Computed values

PBEsol with a finer k-mesh on r2SCAN+rVV10 geometries run on a shorted capacitor of polar (Pca21) Hf0.5Zr0.5O2 (001) between Ti-ended TiN(111) electrodes, 8 cation planes thick, ordered alloy, rock-salt TiN strained to fit the film, abrupt single-domain model, polarization counted from cubic fluorite, with 1/2 O added for each outermost cation at its top interface, at the top electrode (remark: the same calculation in r2SCAN+rVV10 missed its lab check; electrons in the film probably pin an interface's barrier; includes any change in the interface's bonding) finished: n-type SBH difference between polarization states (away from minus toward the electrode) = 0.22 eV
RPBE on r2SCAN+rVV10 geometries run on orthorhombic (Pca2_1) Hf0.5Zr0.5O2(001) ferroelectric capacitor with W(110) electrodes at zero bias, 8 cation planes thick, ordered alloy, bcc W strained to fit the film, single domain, polarization counted from cubic fluorite, with Si in place of all the outermost cations at its top interface, at the top electrode (remark: the same calculation in r2SCAN+rVV10 missed its lab check; an interface reacted; includes any change in the interface's bonding) finished: n-type SBH difference between polarization states (away from minus toward the electrode) = 0.48 eV